r2SCAN run on Ac5RuS4 [C2/m] finished: shear modulus = 31 GPa, Young's modulus = 80 GPa
r2SCAN+rVV10 run on wurtz-stannite Ag2CdSiS4 finished: formation energy = -0.56 eV/atom
r2SCAN+rVV10 run on SrMnSi [P4/nmm] finished: largest atomic moment = 3.87 μB, magnetisation = 0.00 T, lead of parallel spins over the best other order = -282 meV per magnetic atom
r2SCAN+rVV10 run on BiAs3O6 [P4332] finished: shear modulus = 14 GPa, Young's modulus = 35 GPa
r2SCAN run on Pb2Sc9N6S2 [P-3m1] finished: volume = 14.9 Å³/atom
HSE06 with spin-orbit coupling run on CuHgBeGaTe4 [I-4] finished: calculated band gap = 0.89 eV
r2SCAN+rVV10 run on KSr2(CN2)2 [P3m1] finished: exfoliation energy = 36.7 meV/Å², exfoliation energy without the dispersion term = 32.3 meV/Å²
r2SCAN run on Pt3CuSn4 [P-3m1], (10-13) surface finished: work function = 4.60 eV